Simulation summary

Formula & Symmetry & Functional & Result \\
\hline
manganese iron chromium oxide (Mn$_2$FeCr$_3$O$_8$) & R$\bar{3}$m, #166 & r2SCAN+U & B$_0$ 184 GPa \\
Zr$_2$Ni$_2$Cu$_2$GaAl & P$\bar{4}$m2, #115 & r2SCAN & ρλ figure of merit along the worst transport axis 18.4 ×10⁻¹⁶ Ω m² \\
Y3NiGa10 & Pmmm & r2SCAN & volume-normalized absorption cross section of a small nanosphere in water (400–700 nm) 11 μm²/μm³; volume-normalized absorption cross section of a small nanosphere in water (700–1350 nm) 4.2 μm²/μm³ \\
AlS & Imm2 & r2SCAN shifted to the HSE06 gap & theoretical absorption edge offset above E$_g$ 0.84 eV; photon energy at which the direct absorption coefficient reaches 10 μm⁻¹ 3.64 eV; 589 nm absorption coefficient due to k-conserving transitions 0.00 per μm; photovoltaic efficiency limit of a 0.5 μm film from direct optical transitions 2.5 % \\